CdBeSSe [Cm, #8]
functional: PBE
formation enthalpy: -0.69 eV/atom